Simulation summary

compound; case; theory; remark; result
Mn diffusion in the Cu bulk; -; RPBE+D4; the same calculation in r2SCAN missed its lab check; "energy of Mn in the substitutional position above its ground-state configuration there 0.00 eV; energy of substitutional Mn paired with an Cu-site vacancy, relative to the lowest-energy Mn state there 1.69 eV"
Mn interface diffusion at the Rh(111) ∥ α-Al2O3(0001) CSL interface (Al-terminated); matched at 3:1 surface cells, rotated by 30°, Al2O3 strained by -2.2% and -2.2%; r2SCAN meta-GGA; "this method missed its lab check; an idealized interface; the cell's two interfaces act on each other across the thin layer"; "energy of Mn in the substitutional position above its ground-state configuration there 0.00 eV; energy of substitutional Mn paired with an Rh-site vacancy, relative to the lowest-energy Mn state there 1.02 eV; relative energy of the Mn interstitial or interstitialcy, referenced to the most stable Mn state there 1.35 eV"
Mn migration along the fcc Ir Σ11 (113)[1-10] symmetric tilt GB; -; r2SCAN meta-GGA; this method missed its lab check; "energy of Mn in the substitutional position above its ground-state configuration there 0.00 eV; energy of substitutional Mn paired with an Ir-site vacancy, relative to the lowest-energy Mn state there 1.26 eV"